DFT results

L10 FeNi (P4/mmm), iron-site lead, 1 of 16 replaced; r2SCAN meta-GGA; density of states within about 0.4 eV of the Fermi level 0.619 states/eV per atom; spin polarisation near the Fermi level -52.29 %; largest spin moment on one atom 3.055 μB
tetragonal AlGa3P2As2 (P-4m2), aluminum-site beryllium, 1 of 4 replaced; optB86b-vdW (remark: doubtful: it includes the strain energy of another functional's geometry); substitution energy 1.10 eV
KMoPO5Cl (P4/nmm); HSE06 hybrid DFT (remark: doubtful); theoretical widest gap near the Fermi level 2.549 eV
monoclinic tin zinc sulfide (SnZnS2) (Cm), two-dimensional structure, 2 layers thick; rVV10; mean electron mass 0.42 m_e
monoclinic indium sulfide (In5S7) (C2/m), neutral sulfur vacancy (site 1 of 4), 36-atom host supercell, S-rich regime; r2SCAN meta-GGA; defect formation energy 2.11 eV
hexagonal tantalum vanadium silicide (TaVSi) (P-62m); SevenNet-l3i5 (machine-learned potential); volume 14.6 Å³/atom
cubic francium mercury fluoride (Fr2HgF6) (Fm-3m); HSE06 hybrid DFT (remark: doubtful: the average over energy may be far from the value at the Fermi level itself, and can even change the other way); density of states within about 0.4 eV of the Fermi level 0.605 states/eV per atom
tetragonal Hf5Mn4Ru intermetallic (P4/mmm), (110) surface plane, thickness t = 4.4 Å; DFT (PBEsol); surface energy 2.18 J/m2
hexagonal niobium molybdenum ruthenium carbide (NbMoRuC) (P-6m2); r2SCAN meta-GGA; energy of formation -0.20 eV/atom
Ag5Cu (Amm2); r2SCAN meta-GGA; density of states within about 0.4 eV of the Fermi level 0.268 states/eV per atom
hexagonal yttrium platinum aluminum silicide (Y3PtAl3Si2) (P-62m); HSE12; theoretical band gap 0.00 eV
monoclinic indium aluminum phosphide (In5AlP6) (C2), neutral interstitial phosphorus, supercell size: 36 atoms; HSE06 hybrid DFT; theoretical widest gap near the Fermi level 0.877 eV; theoretical gap between filled and empty levels 0.877 eV; net spin moment of the cell 1 μB; largest spin moment on one atom 0.261 μB
CsOsNO3 (Pnma); HISS+SOC; theoretical band gap 5.03 eV
monoclinic magnesium zirconium titanium oxide (MgZrTiO5) (Cm), neutral antisite titanium on the zirconium sublattice (site 1 of 2), supercell size: 48 atoms; DFT (PBEsol); theoretical widest gap near the Fermi level 3.015 eV; theoretical gap between filled and empty levels 3.015 eV
tetragonal platinum aluminum germanide (PtAl4Ge) (P4/mmm), (101) surface plane, thickness t = 3.4 Å; BLYP (remark: doubtful); work function 3.49 eV
orthorhombic yttrium rhodium nickel silicide (YRh2NiSi2) (Imma), neutral antisite rhodium on the silicon sublattice, supercell size: 36 atoms; SOGGA; density of states within about 0.4 eV of the Fermi level 0.389 states/eV per atom
monoclinic GaAlCuPt4La (P2/m); PET-OMat-S (machine-learned potential); shear modulus (Hill average) 37.26 GPa; Young's modulus (Hill average) 102.0 GPa; highest zone-centre vibration of the computed cell 305.5 cm⁻¹; energy of mixing from LaPt4CuAl2 and LaPt4CuGa2 in the R-3m structure -0.927 meV/atom; Poisson's ratio (Hill average) 0.368; longitudinal speed of sound in a polycrystal 3.761 km/s
Cs2AuSb (Cmcm), Te substituting for Sb, 1 in 8; r2SCAN meta-GGA; lattice constant a 11.65 Å; lattice constant b 8.086 Å; lattice constant c 7.248 Å; mean distance from the doped site to its 2 nearest neighbours 2.955 Å; change in volume per atom -0.136 %
hexagonal titanium molybdenum aluminum carbide (Ti2MoAlC2) (P63mc), aluminum-site indium, 1 of 8 replaced; r2SCAN meta-GGA; density of states within about 0.4 eV of the Fermi level 0.340 states/eV per atom
monoclinic VSiO3 (C2/c), (001) surface plane, thickness t = 5.0 Å; r2SCAN meta-GGA (remark: not the ground state); ionization energy 4.51 eV
KTlCl2 (R-3m), neutral H interstitial, 28-atom cell; DFT-LDA (remark: doubtful); theoretical widest gap near the Fermi level 1.660 eV
monoclinic V5Se2S2 (C2/m), neutral antisite sulfur on the selenium sublattice, 27-atom supercell, elemental reference states; DFT-LDA (remark: doubtful: it includes the strain energy of another functional's geometry); defect formation energy -0.75 eV
Ag3TeS3 (P21/m); r2SCAN+SOC; volume 23.3 Å³/atom
yttrium copper silicide (YCu2Si2), (100)-oriented film, ≈8-Å-thick layer; DFT-LDA; work function 4.16 eV